DFT results

Calculations on Cu substituting for Sn in Cd2SnO4 in Pbam (1 in 4) with PBEsol+U (remark: doubtful) yield a net spin magnetisation per cell of 0.060 μ_B and a maximum spin magnetic moment on a single atom of 0.026 μ_B.
With HSE06, we obtain for GaTaO4 in Pbcn an atomic volume of 11 A^3/atom.